CuCrSnS4 (Imma)
functional: r2SCAN
elastic constant (C44): 56.0 GPa
elastic constant (C55): 54.1 GPa
elastic constant (C66): 33.4 GPa

Nb14 Pt1 Sn1 (Cmmm)
functional: r2SCAN
elastic constant (C44): 60.8 GPa
elastic constant (C55): 33.8 GPa
elastic constant (C66): 44.6 GPa

In4 Ir3 (R-3m)
functional: r2SCAN
elastic constant (C11): 246 GPa
elastic constant (C12): 132 GPa
elastic constant (C13): 108 GPa
elastic constant (C33): 247 GPa
elastic constant (C44): 51.9 GPa
elastic constant (C14): -5.6 GPa

In3 Pt12 Sn1 (P4/mmm)
functional: r2SCAN
elastic constant (C11): 292 GPa
elastic constant (C12): 187 GPa
elastic constant (C13): 183 GPa
elastic constant (C33): 292 GPa
elastic constant (C44): 81.0 GPa
elastic constant (C66): 82.6 GPa

Ga2 Mg1 Pd1 (Cmcm)
functional: r2SCAN
elastic constant (C11): 131 GPa
elastic constant (C12): 67.4 GPa
elastic constant (C13): 95.6 GPa
elastic constant (C22): 151 GPa
elastic constant (C23): 71.3 GPa
elastic constant (C33): 103 GPa

Nb2 Pt1 Se6 (C2/m)
functional: r2SCAN+rVV10
elastic constant (C11): 43.5 GPa
elastic constant (C12): 12.9 GPa
elastic constant (C13): 19.5 GPa
elastic constant (C22): 138 GPa
elastic constant (C23): 28.1 GPa
elastic constant (C33): 147 GPa

Dy1 Tl1 Zn1 (P63/mmc)
functional: r2SCAN
elastic constant (C11): 151 GPa
elastic constant (C12): 51.8 GPa
elastic constant (C13): 43.3 GPa
elastic constant (C33): 92.8 GPa
elastic constant (C44): 54.7 GPa

Ir1 Sn3 Sr3 (C2/m)
functional: r2SCAN
elastic constant (C46): 5.8 GPa

Se2 Sn3 Te1 (P-3m1)
functional: r2SCAN+rVV10
elastic constant (C11): 94.3 GPa
elastic constant (C12): 25.1 GPa
elastic constant (C13): 39.8 GPa
elastic constant (C33): 76.5 GPa
elastic constant (C44): 51.1 GPa
elastic constant (C14): 22.2 GPa

Au1 F6 Pd1 (P21/c)
functional: r2SCAN
elastic constant (C11): 55.5 GPa
elastic constant (C12): 34.1 GPa
elastic constant (C13): 9.4 GPa
elastic constant (C22): 58.4 GPa
elastic constant (C23): 9.3 GPa
elastic constant (C33): 60.5 GPa

As4 Hf1 La3 (Cmmm)
functional: r2SCAN+rVV10
elastic constant (C11): 148 GPa
elastic constant (C12): 28.5 GPa
elastic constant (C13): 78.6 GPa
elastic constant (C22): 202 GPa
elastic constant (C23): 25.4 GPa
elastic constant (C33): 147 GPa

In2 O5 P1 (P-1)
functional: r2SCAN
elastic constant (C45): 5.7 GPa
elastic constant (C46): -5.9 GPa
elastic constant (C56): 9.4 GPa

As4 Ni3 Pd1 Y2 (P-4m2)
functional: r2SCAN
elastic constant (C11): 179 GPa
elastic constant (C12): 99.0 GPa
elastic constant (C13): 106 GPa
elastic constant (C33): 201 GPa
elastic constant (C44): 51.0 GPa
elastic constant (C66): 34.1 GPa

Ag1 La2 Ru1 Zn1 (P21/m)
functional: r2SCAN
elastic constant (C44): 10.8 GPa
elastic constant (C55): 20.6 GPa
elastic constant (C66): 20.1 GPa
elastic constant (C15): 3.8 GPa
elastic constant (C25): -5.9 GPa
elastic constant (C35): 1.8 GPa

Co2 O16 P5 (P2/c)
functional: r2SCAN+U
elastic constant (C46): 12.1 GPa

F6 In1 Mn1 V1 (C2)
functional: r2SCAN+U
elastic constant (C11): 72.6 GPa
elastic constant (C12): 45.5 GPa
elastic constant (C13): 23.8 GPa
elastic constant (C22): 68.7 GPa
elastic constant (C23): 24.0 GPa
elastic constant (C33): 30.2 GPa